Calculated properties

* a-InGaO (In:Ga = 2:1), In atom (bonded to 7 O at 2.17 to 2.42 Å), defect-free, quenched sample 2: r2SCAN with semicore states (remark: such values missed their lab check, which had only other elements; a learned potential made the glass) quadrupole coupling constant C_Q of ¹¹⁵In -192 MHz
* Al5Mo (space group R-3c, No. 167), Al_Mo-V_Mo pair: GGA-PBEsol (remark: not checked against measurements) association energy (positive if bound) for Mo vacancy and Al on Mo's site 0.09 eV
* Al(NMe2)3 adsorbed on Si0.5Ge0.5(100)-(2×1), with one H on each dimer atom, coverage 0.82 per nm², intact: HSE06-D3//r2SCAN+rVV10 (remark: not checked against measurements; one random arrangement of the alloy; counts from the monomer, though the vapour can be largely dimers; at best metastable, as a reacted form is lower in r2SCAN+rVV10) Ead (negative values indicate attraction to the surface) -0.77 eV
* gas-phase reaction SiH(NMe2)3 + NH3 → Si(NH2)(NMe2)3 + H2: transition-state theory on CCSD(T)//PBE0-D3(BJ) (remark: not checked against measurements; the barrier from the reactants' complex may be much higher) log10 of the reaction frequency per molecule (s⁻¹) in 100 Pa of co-reactant at 200 °C -17.6, log10 of the reaction frequency per molecule (s⁻¹) in 100 Pa of co-reactant at 300 °C -14.1, log10 of the reaction frequency per molecule (s⁻¹) in 100 Pa of co-reactant at 400 °C -11.7
* reaction N2H4* → 2 NH2* on Ir(111) precovered with 1.9 (MeCp) per nm², 1.61 nm² cell: harmonic transition-state theory on rev-vdW-DF2 (remark: this method missed its lab check on clean surfaces' barriers; any barrier to entering the layer is left out) common logarithm of the reaction probability per surface collision from the gas phase at 300 °C, layer blocking not included 0.0
* a-InZnO (In:Zn = 5:1), O vacancy (charge +1; the missing O was bonded to 4 In; nearest metals In at 1.9 Å, In at 2.1 Å, In at 2.4 Å, In at 2.9 Å and In at 3.7 Å): r²SCAN (remark: not checked against measurements; a learned potential made the glass; it may ionize in a larger cell; this form is never the stable one in HSE06) RMS field spread σB of the whole In, Ga and H EPR hyperfine pattern about its center of gravity 310.8 mT, standard deviation of the full EPR spectrum due to In, Ga and H hyperfine splittings excluding the largest-contributing nucleus 54.3 mT, participation ratio P of the spin distribution (~170-atom cell, whole cell = 1) 0.062
* alpha-alumina, Ni interstitial defect: r²SCAN Ni–O nearest-neighbour bond length for charge +4 1.85 Å, Ni–O nearest-neighbour bond length for charge +3 1.85 Å, Ni–O nearest-neighbour bond length for charge +1 2.00 Å, Ni–O nearest-neighbour bond length for charge -2 1.97 Å
* an N vacancy near the interface of Al2O3 on Al0.25Ga0.75N(0001), 4.0 Å into the Al0.25Ga0.75N from interface 1, the Ga face, (0001), of Al0.25Ga0.75N against Al2O3, at a site bonded to 2 Al + 2 Ga: HSE (remark: one site in one model; this method missed its lab check) vertical transition level relative to the valence band maximum of Al0.25Ga0.75N, q = 0 → -1 4.28 eV, energy gained by relaxing the defect in charge state -1 from the geometry of charge state 0 0.72 eV, vertical transition level relative to the valence band maximum of Al0.25Ga0.75N, q = -1 → 0 2.77 eV, energy gained by relaxing the defect in charge state 0 from the geometry of charge state -1 0.80 eV, ΔQ (0/-1) 2.5 amu^½ Å
* gas-phase reaction CH2CCCCH2 → CH2CCCCH + H: a collision-limit estimate on ωB97M-V//PBE0-D3(BJ) with Lindemann falloff (remark: not checked against measurements) common logarithm of an upper bound to k in s⁻¹ at 300 °C, N2 bath gas at 100 Pa -13.7
* low-density non-crystalline InGaZnO4 (mass density 4.75 g/cm³), O atom (neighbours In at 2.12 Å (which has 5 O), In at 2.19 Å (5 O), In at 2.38 Å (5 O)), defect-free, quenched sample 3, 1 eV broadening, energy scale calibrated to ZnO's measured peak: LAK with a full core hole on r2SCAN geometries (remark: such values missed their lab check; a learned potential made the glass) E_onset (O K-edge, σ = 0.25 Mb) 530.70 eV, spectral centroid Ec of the oxygen K-edge absorption in the range 528 to 548 eV 537.55 eV, energy of the 1st of 2 peaks in the oxygen K-edge X-ray absorption spectrum 532.6 eV, O K-edge XAS peak position (peak 2 of 2) 537.8 eV
* diamond cubic Si (space group Fd-3m), interstitial Mo, neutral, 1e20 defects/cm³: HSE06 (partly with r2SCAN force constants) + T-matrix and Boltzmann transport (remark: the same calculation in r2SCAN missed its lab check; from a small supercell, whose images affect the defect strongly) mean phonon relaxation rate due to defect scattering at 1 THz 0.35 ns⁻¹, mean phonon relaxation rate due to defect scattering at 1.5 THz 2.1 ns⁻¹, mean phonon relaxation rate due to defect scattering at 2 THz 7.9 ns⁻¹, mean phonon relaxation rate due to defect scattering at 3 THz 65 ns⁻¹, mean phonon relaxation rate due to defect scattering at 4 THz 170 ns⁻¹, mean phonon relaxation rate due to defect scattering at 6 THz 190 ns⁻¹
* Pca2₁ Hf0.5Zr0.5O2 with 18.8% Fe on cation sites, compensated by vacancies on 4.69% of O sites, stress-free, one quasi-random Hf13Zr13Fe6O61 cell, single domain, axis 1 the long one and 3 along the polarization as counted from fluorite: r2SCAN+rVV10 (remark: not checked against measurements; an electronic state is unsure) piezoelectric coefficient d33 -3.2 pm/V, piezoelectric coefficient d31 -1.9 pm/V, piezoelectric coefficient d32 -1.8 pm/V, piezoelectric coefficient d15 -2.5 pm/V, piezoelectric coefficient d24 9.1 pm/V, film piezoelectric modulus d33,f under substrate clamping, along c -4.37 pm/V
* the reaction Ru(tmm)(CO)* → Ru(CO)* + tmm* on Ru(0001), tmm: trimethylenemethane: RPBE//rev-vdW-DF2 (remark: close to its periodic image, so may depend on the cell's size) activation energy from the adsorbed reactant 0.83 eV
* SiO2 (amorphous, dried, strained and exposed Si, free OH: 1.4/nm²), C atom (bonded to 2 H and 2 C; C-C 1.53 Å; one of 2 alike) of intact adsorbed HexSH, coverage 0.69 per nm²: r2SCAN ΔSCF on r2SCAN+rVV10 geometries (remark: its lab check passed, but had no case like this; one small patch, and a learned potential made the glass; the surface is metastable, as it has a lower form) C 1s core ionization energy (relative to the vacuum level of the surface with no adsorbate, calibrated using one experimental peak) 290.78 eV
* parallel bilayer of MgCl2 on H-MoTe2 in AbA CaB stacking, sites lettered from the bottom, anions in capitals, strained to a common lattice: r2SCAN+rVV10 (remark: not checked against measurements) K-point valence band edge referenced to the upper vacuum level -4.943 eV, layer 1 contribution to the VBM (layers counted from the bottom) 100 %, layer 2 contribution to the VBM (layers counted from the bottom) 0.00 %, CBM energy at the K point referenced to the top-surface vacuum level -3.822 eV, fraction of the CBM state localized on layer 1 from the bottom 100 %, fraction of the CBM state localized on layer 2 from the bottom 0.00 %
* interstitial Ca atom in organosilicate glass (SiCOH) with CH3:Si = 1:1, charge +2, Fermi level at mid-gap, mean over cells' lowest sites: r²SCAN (remark: not checked against measurements; the glass is a bond-switching model) solution energy with bulk calcium as the reference state -0.70 eV, dissolution energy with respect to a free Ca atom -2.81 eV
* gaseous SnMe(SiH3), name: methyl(silyl)tin: r2SCAN-D4//ωB97X-D3(BJ) (remark: not checked against measurements) VIE 7.88 eV, IP_ad (cation rearranges during geometry optimization) 7.08 eV, vertical EA 1.38 eV, EA_ad 1.52 eV, VDE (anion) 1.55 eV
* gaseous SiH(OMe)3, name: trimethoxysilane: ωB97X-D3(BJ) Hirshfeld charge q(Si) 0.50 e, Hirshfeld charge on the terminal H atom bonded to the central Si -0.08 e, charge on each OCH3 ligand (Hirshfeld) -0.14 e
* Mo(C6H6)2 adsorbed on Si-terminated tetragonal MoSi2(112): optB88-vdW//rev-vdW-DF2 (remark: the same calculation in rev-vdW-DF2 missed its lab check on binding energies) Gibbs adsorption energy within the harmonic approximation at 200 °C and 10 Pa 0.17 eV, Gibbs adsorption energy within the harmonic approximation at 300 °C and 10 Pa 0.43 eV, Gibbs adsorption energy within the harmonic approximation at 400 °C and 10 Pa 0.68 eV
* transition state of the gas-phase protolysis RuCp2 + HCOOH → Ru(HCOO)Cp + CpH, singlet path: ωB97X-D3(BJ) d(H–C) of the forming bond 1.14 Å, Mayer bond order of the forming H-C bond 0.80
* a free-standing (101) film of 16 cation layers cut from polar orthorhombic (Pca21) ZrO2, polar axis c, bare, faces named by its polarization as cut: LDA on r2SCAN+rVV10 geometries (remark: not checked against measurements; the film left that phase as it relaxed, and what it became depends on the search) slab energy in excess of the bulk crystal divided by the total area of both surfaces 1.977 J/m², energy with respect to the bulk monoclinic (P21/c) phase 326.0 meV per cation, vacuum level offset ΔE_vac (positive polar face minus negative polar face) 0.00 eV
* Al/Ni-terminated NiAl(110) with an adlayer of F atoms, 0.94 nm² cell: r2SCAN+rVV10//rev-vdW-DF2 (remark: not checked against measurements; the surface itself rearranges; at best metastable in rev-vdW-DF2; may be far too high, as forms that rebuild the surface were set aside) mean formation energy per adsorbate at 16.0 per nm², against F2(g) -4.01 eV
* carbon (space group Fd-3m, No. 227), (100) facet, 19.6 Å slab, cut between atomic planes 0.89 Å apart, reconstructed in a cell of 2.52 × 5.03 Å, for the outermost C atom: r²SCAN partial charge from Bader analysis 0.02 e, closest C–C separation 1.374 Å
* aqueous cleavage of the Zn-O bond of Zn(OH)(H2O)2-OGa(OH)2(H2O) (a cluster model of an oxide of In, Ga, Zn or Sn, such as IGZO or ITO) by oxalic acid, 3 further explicit waters, etchant at 1 mol/L, an alternative to the lowest path found, a path on which the metal first binds the new group: ωB97M-V/C-PCM//B3LYP-D4 (remark: this method missed its lab check; rough, as a constrained structure stands in for a saddle; the metal has fewer neighbors than in many solids, so may react far more easily than its film; the metal may hold too few waters; ωB97M-V's barriers on metals are below measured ones; forms with a further bridge, which can be much lower, were left out) maximum Gibbs energy rise from the reactants or any minimum to a later transition state at 25 °C 32.6 kJ mol⁻¹